DFT results

We ran ωB97M-V/SMD//B3LYP-D4 on the aqueous cleavage of the Si-O bond of Si(C3H7)(OH)2-OSiH3 (a cluster model of a low-k film or a silane's monolayer) by OH⁻ (3 extra explicit H2O, [etchant] = 1 M, associative pathway) (remark: this method missed its lab check) and found that its Gibbs free energy of association of the separated reactants into the reactant complex at 25 °C is -10.9 kJ mol⁻¹, its Gibbs energy of activation Δ‡G for TS1 measured from the isolated reactants (formation of the Si-O bond, 25 °C) is 49.2 kJ mol⁻¹, its Gibbs free energy of the intermediate (adduct) relative to the separated reactants at 25 °C is 31.2 kJ mol⁻¹, its ΔG_TS2 relative to the free reactants (Si-O breaking, T = 25 °C) is 37.8 kJ mol⁻¹ and its ΔG_PC relative to isolated reactants (T = 25 °C) is -8.0 kJ mol⁻¹. When Al–O bond cleavage in AlF₂(H₂O)-OAl(OH)₂(H₂O) (a cluster model of Al₂O₃) by HF in aqueous solution (pathway with the entering group first bound to the metal, at 1 M etchant with 3 more explicit waters) is calculated with LC-ωPBE-D3(BJ)/SMD//B3LYP-D4 (remark: this method missed its lab check; includes the metal's uptake of water; the metal may hold too few waters; forms with a further bridge, which can be much lower, were left out), the Gibbs free energy of association of the separated reactants into the reactant complex at 25 °C is -16.4 kJ mol⁻¹, the Gibbs energy of activation for TS1 measured from the separated reactants (Al-F formation and H transfer, 25 °C) is 1.3 kJ mol⁻¹, the free energy at 25 °C of the intermediate with the bond unbroken and a new non-aqua ligand on the metal centre, relative to the isolated reactants is -33.8 kJ mol⁻¹, the ΔG_TS2 relative to the free reactants (Al-O breaking, T = 25 °C) is -4.1 kJ mol⁻¹ and the ΔG_PC relative to isolated reactants (T = 25 °C) is -30.9 kJ mol⁻¹. We ran r²SCAN-D4/SMD//B3LYP-D4 on aqueous-phase scission of the scandium–oxygen bond in Sc(OH)₂(H₂O)-OSc(OH)₂(H₂O) (a molecular model for Sc₂O₃) by the F⁻ ion (pathway with the entering group first bound to the metal, at 1 M etchant with 3 more explicit waters) (remark: this method missed its lab check; includes the metal's uptake of water; the metal may hold too few waters; forms with a further bridge, which can be much lower, were left out) and found that its Gibbs free energy of association of the separated reactants into the reactant complex at 25 °C is -47.4 kJ mol⁻¹, its Gibbs energy of activation Δ‡G for TS1 measured from the isolated reactants (formation of the Sc-F bond, 25 °C) is -12.6 kJ mol⁻¹, its free energy at 25 °C of the intermediate with the bond unbroken and a new non-aqua ligand on the metal centre, relative to the isolated reactants is -83.3 kJ mol⁻¹, its ΔG_TS2 relative to the free reactants (Sc-O breaking, T = 25 °C) is -43.7 kJ mol⁻¹ and its ΔG_PC relative to isolated reactants (T = 25 °C) is -46.7 kJ mol⁻¹. When Ge-Ge bond oxidation by HO₂⁻ in water (Ge cluster model Ge(OH)₃-GeH₃) (3 more waters included explicitly, 1 mol dm⁻³ etchant, oxidation proceeds stepwise) is calculated with LC-ωPBE-D3(BJ)/SMD//B3LYP-D4 (remark: this method missed its lab check), the Gibbs free energy of association of the separated reactants into the reactant complex at 25 °C is 9.7 kJ mol⁻¹, the Gibbs energy of activation Δ‡G for TS1 measured from the isolated reactants (formation of the Ge-O bond, 25 °C) is 32.1 kJ mol⁻¹, the Gibbs free energy of the intermediate (adduct) relative to the separated reactants at 25 °C is 12.6 kJ mol⁻¹, the relative free energy ΔG of transition state 2 (2 H transfers accompanying Ge–O formation and rupture of Ge–Ge and O–O) at 25 °C with the separated reactants taken as zero is 101.8 kJ mol⁻¹ and the ΔG_PC relative to isolated reactants (T = 25 °C) is -362.4 kJ mol⁻¹. We ran PBE0-D3(BJ)/SMD//B3LYP-D4 on the acidic hydrolysis of SiH₃-Br with H₃O⁺ in aqueous solution (Si–Br bond scission) (3 extra explicit H2O, [etchant] = 1 M, associative pathway) (remark: this method missed its lab check; probably too high, as the hydronium must stay beside the bond) and found that its Gibbs free energy of association of the separated reactants into the reactant complex at 25 °C is 31.6 kJ mol⁻¹, its Gibbs free energy of the intermediate (adduct) relative to the separated reactants at 25 °C is 43.2 kJ mol⁻¹, its ΔG(TS2, Si–Br cleavage + H transfer) vs. separated reactants at 25 °C is 50.4 kJ mol⁻¹ and its ΔG_PC relative to isolated reactants (T = 25 °C) is 33.2 kJ mol⁻¹. When hydrolysis of the Zr–O bond in the ZrO₂ cluster model ZrF₃-OZr(OH)₃ by H2O in aqueous solution (neat H₂O, hydrolytic route, 3 added explicit H₂O) is calculated with ωB97M-V/SMD//B3LYP-D4 (remark: this method missed its lab check; includes the metal's uptake of water; the metal may hold too few waters; forms with a further bridge, which can be much lower, were left out), the Gibbs free energy of association of the separated reactants into the reactant complex at 25 °C is -85.3 kJ mol⁻¹, the Gibbs free energy of activation for Zr–O bond cleavage at 25 °C relative to the separated reactants is -40.8 kJ mol⁻¹ and the ΔG_PC relative to isolated reactants (T = 25 °C) is -71.7 kJ mol⁻¹. We ran LC-ωPBE-D3(BJ)/SMD//B3LYP-D4 on the Ga-P hydrolysis step in acidic wet etching of GaP (modeled by the GaCl₂(H₂O)-PH₂ cluster) with aqueous H₃O⁺ (extra explicit H2O: 3, etchant: 1 mol/L, reaction type: hydrolysis) (remark: this method missed its lab check; includes the metal's uptake of water; the metal may hold too few waters) and found that its Gibbs free energy of association of the separated reactants into the reactant complex at 25 °C is 24.7 kJ mol⁻¹, its Gibbs free energy change from the isolated reactants to the first transition state, which involves hydrogen transfer, at 25 °C is 47.1 kJ mol⁻¹, its Gibbs free energy of the intermediate (bond intact, no new ligand other than water on the metal) relative to the separated reactants at 25 °C is 6.4 kJ mol⁻¹, its ΔG_TS2 relative to the free reactants (Ga-P breaking, T = 25 °C) is 13.3 kJ mol⁻¹ and its ΔG_PC relative to isolated reactants (T = 25 °C) is 2.0 kJ mol⁻¹. When the cleavage of the SiF₂-Si backbond by HF₂⁻ in water on an edge of the H-capped Si10 cage model of Si(100) (3 extra explicit H2O, [etchant] = 1 M, associative pathway) is calculated with ωB97M-V/SMD//B3LYP-D4 (remark: this method missed its lab check), the Gibbs free energy of association of the separated reactants into the reactant complex at 25 °C is 20.1 kJ mol⁻¹, the Gibbs energy of activation Δ‡G for TS1 measured from the isolated reactants (formation of the Si-F bond, 25 °C) is 22.0 kJ mol⁻¹, the ΔG for forming the first intermediate, an adduct, from the separate reactants at 25 °C is -3.9 kJ mol⁻¹, the G_rel of intermediate 2 after bond scission and attachment of a new group to the center (25 °C, reference: separated reactants) is 30.1 kJ mol⁻¹, the ΔG‡ for H transfer via TS3 measured from the separated reactants at 25 °C is 33.3 kJ mol⁻¹ and the ΔG_PC relative to isolated reactants (T = 25 °C) is -125.6 kJ mol⁻¹. When Si–H oxidation in SiH₂(SiH₃)–H (Si cluster model) by CH3CO3H(aq) (3 more waters included explicitly, 1 mol dm⁻³ etchant, oxidation proceeds stepwise) is calculated with PBE0-D3(BJ)/SMD//B3LYP-D4 (remark: this method missed its lab check), the Gibbs free energy of association of the separated reactants into the reactant complex at 25 °C is 23.6 kJ mol⁻¹, the Gibbs energy of activation Δ‡G for TS1 measured from the isolated reactants (formation of the Si-O bond, 25 °C) is 119.0 kJ mol⁻¹, the Gibbs free energy of the intermediate (adduct) relative to the separated reactants at 25 °C is 99.0 kJ mol⁻¹, the relative Gibbs energy of TS2 at 25 °C (forming H-O, breaking Si-H and O-O, transferring H, separated reactants = 0) is 126.7 kJ mol⁻¹ and the ΔG_PC relative to isolated reactants (T = 25 °C) is -389.6 kJ mol⁻¹. We ran ωB97M-V/SMD//B3LYP-D4 on the breaking of the B–F bond of [B(OH)₂F-F]⁻(aq) by a water molecule with the aid of HF (3 additional explicit water molecules, 1 M etchant, dissociative pathway) (remark: this method missed its lab check) and found that its Gibbs free energy of association of the separated reactants into the reactant complex at 25 °C is 14.7 kJ mol⁻¹, its Gibbs energy of the first transition state relative to the separated reactants (B-F breaks and H transfer, 25 °C) is 61.0 kJ/mol, its free energy of the bond-cleaved intermediate (no replacement group bound) with respect to the isolated reactants at 25 °C is 36.0 kJ mol⁻¹, its Gibbs energy change from the separated reactants to transition state 2 (formation of the B–O bond accompanied by hydrogen transfer) at 25 °C is 46.2 kJ mol⁻¹ and its ΔG_PC relative to isolated reactants (T = 25 °C) is 37.5 kJ mol⁻¹. When Ta–O bond cleavage in TaO(OH)₂-OTaO(OH)₂ (Ta₂O₅ cluster model) by HF₂⁻ and NH₄⁺ in aqueous solution (route starting with metal binding of the new group, in 1 M pre-associated etchant with 3 extra explicit solvent waters) is calculated with LC-ωPBE-D3(BJ)/SMD//B3LYP-D4 (remark: this method missed its lab check; includes the metal's uptake of water; the metal may hold too few waters; forms with a further bridge, which can be much lower, were left out), the Gibbs free energy of association of the separated reactants into the reactant complex at 25 °C is -47.1 kJ mol⁻¹, the Gibbs energy of activation Δ‡G for TS1 measured from the isolated reactants (formation of the Ta-F bond, 25 °C) is -39.3 kJ mol⁻¹, the Gibbs energy change at 25 °C from the separated reactants to the first intermediate (bond uncleaved, metal bearing a new group other than water) is -108.5 kJ mol⁻¹, the Gibbs free energy change ΔG on going from the separated reactants to the second TS (Ta–F bond formation) at 25 °C is -86.7 kJ mol⁻¹, the second-intermediate free energy referenced to the free reactants (bond not yet broken, entering group other than water bonded to the metal, 25 °C) is -158.5 kJ mol⁻¹ and the ΔG‡ of TS3 (step with 3 H transfers) with respect to the separated reactants at 25 °C is -102.9 kJ mol⁻¹. We ran ωB97M-V/C-PCM//B3LYP-D4 on the aqueous cleavage of the Ge-S bond of Ge(OH)3-SGeH3 (a cluster model of sulfur-passivated germanium) by OH⁻ (3 extra explicit H2O, [etchant] = 1 M, associative pathway) (remark: this method missed its lab check) and found that its Gibbs free energy of association of the separated reactants into the reactant complex at 25 °C is -18.7 kJ mol⁻¹, its Gibbs energy of activation Δ‡G for TS1 measured from the isolated reactants (formation of the Ge-O bond, 25 °C) is 18.3 kJ mol⁻¹, its Gibbs free energy of the intermediate (adduct) relative to the separated reactants at 25 °C is -11.1 kJ mol⁻¹, its ΔG_TS2 relative to the free reactants (Ge-S breaking, T = 25 °C) is -16.2 kJ mol⁻¹ and its ΔG_PC relative to isolated reactants (T = 25 °C) is -39.4 kJ mol⁻¹.